First-principles data

ScSbSe2Te in R3m by PBE+D3(BJ) → lowest ω$_{opt}$(Γ) (< 0 if imaginary) 51.76 1/cm
PtNiGeSi in P21/m by DFT (PBEsol) → lowest ω$_{opt}$(Γ) (< 0 if imaginary) 89.40 1/cm
tetragonal Pt$_3$Te$_2$ in I4/mmm by PBE+D3(BJ) → lowest ω$_{opt}$(Γ) (< 0 if imaginary) 26.33 1/cm
orthorhombic Ta$_3$WN$_4$ in Imm2 by MACE-MPA-0 (machine-learned potential) → lowest ω$_{opt}$(Γ) (< 0 if imaginary) 107.3 1/cm
Mg2Ge3O8 in C2/m by MACE-MPA-0+D3(BJ) (machine-learned potential) → lowest ω$_{opt}$(Γ) (< 0 if imaginary) 160.0 1/cm
rhombohedral Ga$_2$Al$_3$P$_4$As in R3m by PET-OMAD-S (machine-learned potential) → lowest ω$_{opt}$(Γ) (< 0 if imaginary) 48.59 1/cm
monoclinic ordered Sb$_2$Se$_{1.5}$Te$_{1.5}$ in Pm by MACE-MPA-0+D3(BJ) (machine-learned potential) → lowest ω$_{opt}$(Γ) (< 0 if imaginary) 50.92 1/cm
trigonal InAl$_2$N$_2$P in P3m1 by PET-MAD-S 1.6 (machine-learned potential) → lowest ω$_{opt}$(Γ) (< 0 if imaginary) 112.6 1/cm
trigonal Hf$_2$TiC$_3$ in P$\bar{3}$m1 by PET-OMAD-S (machine-learned potential) → lowest ω$_{opt}$(Γ) (< 0 if imaginary) 115.5 1/cm
MoSi3C4 in P3m1 by MACE-MPA-0 (machine-learned potential) → lowest ω$_{opt}$(Γ) (< 0 if imaginary) 113.4 1/cm
tetragonal ordered Sc$_{0.8}$Al$_{0.2}$N in I4/mmm by SevenNet-0 (machine-learned potential) → lowest ω$_{opt}$(Γ) (< 0 if imaginary) -151.2 1/cm
Hf2ZrTiS8 in C2/m by MACE-MPA-0+D3(BJ) (machine-learned potential) → lowest ω$_{opt}$(Γ) (< 0 if imaginary) 39.21 1/cm
tetragonal MgGaN in P4/nmm by DFT (PBEsol) → lowest ω$_{opt}$(Γ) (< 0 if imaginary) 131.6 1/cm
CoAgSb2 in P-3m1 by SevenNet-0 (machine-learned potential) → lowest ω$_{opt}$(Γ) (< 0 if imaginary) 67.98 1/cm
monoclinic WMo$_6$ in C2/m by PET-OMat-S (machine-learned potential) → lowest ω$_{opt}$(Γ) (< 0 if imaginary) 108.9 1/cm
cubic CoCu$_2$ in Fm$\bar{3}$m by MACE-MPA-0 (machine-learned potential) → lowest ω$_{opt}$(Γ) (< 0 if imaginary) 152.1 1/cm
orthorhombic W$_2$MoSi$_6$ in C222 by DFT (PBEsol) → lowest ω$_{opt}$(Γ) (< 0 if imaginary) 156.4 1/cm
monoclinic Mn$_2$AlSb in P2$_1$ by SevenNet-0 (machine-learned potential) → lowest ω$_{opt}$(Γ) (< 0 if imaginary) 78.75 1/cm
orthorhombic ordered Zr$_{0.5}$Ti$_{0.5}$Si in Pmc2$_1$ by PET-OMat-S (machine-learned potential) → lowest ω$_{opt}$(Γ) (< 0 if imaginary) 144.7 1/cm
trigonal SnSi$_2$Ge$_3$ in P3m1 by MACE-MPA-0 (machine-learned potential) → lowest ω$_{opt}$(Γ) (< 0 if imaginary) 55.93 1/cm
MoWSi4 in P4/nmm by DFT (PBE) → lowest ω$_{opt}$(Γ) (< 0 if imaginary) 97.67 1/cm
orthorhombic Na$_2$Se$_3$ in Cmc2$_1$ by DFT (PBEsol) → lowest ω$_{opt}$(Γ) (< 0 if imaginary) 27.47 1/cm
orthorhombic MgAgN in Pnma by PET-OMAD-S (machine-learned potential) → lowest ω$_{opt}$(Γ) (< 0 if imaginary) 65.05 1/cm
monoclinic TaReSi$_4$ in C2/m by PET-MAD-S 1.6 (machine-learned potential) → lowest ω$_{opt}$(Γ) (< 0 if imaginary) 128.0 1/cm